Calculated properties

InMnSn (P4/nmm, #129) by TM → net spin moment 1.12 μB per atom
Co2AgAl (P3m1, #156), uniaxial strain ∥ [1-100]: -1% by SevenNet-l3i5 (machine-learned potential) → energy difference ΔE with respect to the unstrained lattice 0.439 meV per atom, uniaxial stress σ (positive in tension) -1.002 GPa
CsNa2I3 (P-3m1, #164) by PET-OMAD-S (machine-learned potential) → bulk modulus B0 13 GPa
Hf6CdAg5 (Cmm2, #35) by DFT (PBEsol) → mean atomic volume 19.1 A^3/atom
Cs2RbNa3As2 (R-3m, #166) by r2SCAN meta-GGA → mean atomic volume 40.2 A^3/atom
Zr2Pt2GaSb (I-42d, #122), uniaxial strain ∥ [110]: +2.4% by r2SCAN meta-GGA (remark: without LO-TO splitting) → highest phonon wavenumber at q = 0 (without LO–TO splitting) 231 cm^-1
MnIrPtAu (Pmmm, #47), at the lattice parameters of TiIrPtAu by DFT-LDA → D(E) averaged from about 0.2 eV below to about 0.2 eV above EF 1.003 states/eV per atom, mean Fermi velocity ⟨vF⟩ 3.183 10⁵ m/s, spin polarization near the Fermi level 38.28 %, largest atomic spin magnetic moment 3.390 μB
NiC2N2SeS (Cm, #8), uniaxial strain ∥ [010]: -1.5% by r2SCAN meta-GGA → largest atomic spin magnetic moment 1.462 μB